DFT results

Q: What does r2SCAN give for Y₂IrPd [Fm-3m, no. 225]?
A: The formation enthalpy is -0.9 eV per atom.

Task: estimate the r2SCAN result for FeCo7 [Fmmm].
Answer: formation enthalpy 0.0 eV per atom

Q: What does r2SCAN give for La₃CF₅ [C2/c, no. 15]?
A: The formation enthalpy is -3.4 eV per atom.

Q: What does r2SCAN+rVV10 give for KCuZrCl₆ [P-31c, no. 163]?
A: The formation enthalpy is -1.8 eV per atom.

Task: estimate the r2SCAN+rVV10 result for C14H17N3O2 [C2].
Answer: formation enthalpy -0.1 eV per atom

Q: What does r2SCAN give for LaAu₄Al₈Ge [I4/mmm, no. 139]?
A: The formation enthalpy is -0.6 eV per atom.

Task: estimate the r2SCAN+rVV10 result for BaAgSb [R3m, no. 160].
Answer: formation enthalpy -0.8 eV per atom

Q: What does r2SCAN give for Mg₂AgIn [P4/mmm, no. 123]?
A: The formation enthalpy is -0.2 eV per atom.

Task: estimate the r2SCAN result for MgZrZn₂ [P4/mmm, no. 123].
Answer: formation enthalpy -0.2 eV per atom

Task: estimate the r2SCAN result for Sr2LaAl9 [R-3m].
Answer: formation enthalpy -0.3 eV per atom

Q: What does r2SCAN give for TaPd₂Zn [P4/mmm, no. 123]?
A: The formation enthalpy is -0.5 eV per atom.

Q: What does r2SCAN give for Y₄ZnIn [P4/mmm, no. 123]?
A: The formation enthalpy is -0.3 eV per atom.

Q: What does r2SCAN give for MoPt₃ [P4/mmm, no. 123]?
A: The formation enthalpy is -0.3 eV per atom.

Q: What does r2SCAN give for IrPt₂ [P-3m1, no. 164]?
A: The formation enthalpy is 0.1 eV per atom.

Task: estimate the r2SCAN+U result for CsRbPuBr₆ [Cc, no. 9].
Answer: formation enthalpy -1.9 eV per atom

Task: estimate the r2SCAN result for Ca2Ni4Ge3As [P4mm].
Answer: formation enthalpy -0.6 eV per atom

Task: estimate the r2SCAN+rVV10 result for PbHgS₂ [R-3m, no. 166].
Answer: formation enthalpy -0.3 eV per atom

Task: estimate the r2SCAN result for Ti₃Pd₄As₄ [I-42m, no. 121].
Answer: formation enthalpy -0.7 eV per atom

Task: estimate the r2SCAN result for NbCo₄Ru [F-43m, no. 216].
Answer: formation enthalpy -0.1 eV per atom

Task: estimate the r2SCAN result for ScTa₄Ru₅ [P4/mmm, no. 123].
Answer: formation enthalpy -0.5 eV per atom

Q: What does r2SCAN give for Sc₇SbS₅ [Cmcm, no. 63]?
A: The formation enthalpy is -1.8 eV per atom.

Q: What does r2SCAN+rVV10 give for Ag2ZnI3Br [Pmn21]?
A: The formation enthalpy is -0.5 eV per atom.

Q: What does r2SCAN give for K₃NpPu₂O₉ [P-3m1, no. 164]?
A: The formation enthalpy is -2.9 eV per atom.

Q: What does r2SCAN give for Sr₂RhPd₃Ge₄ [P-4m2, no. 115]?
A: The formation enthalpy is -0.7 eV per atom.